DFT results

Within r2SCAN+rVV10, SiH3(NMe2) adsorbed on GaAs(100)-(2×2), ending in As-S pairs (coverage 0.78 per nm², intact) is found to have a closest nonbonded contact between adsorbate N and surface As of 2.89 Å and a largest Si-N bond length change, adsorbed minus free molecule of 0.020 Å.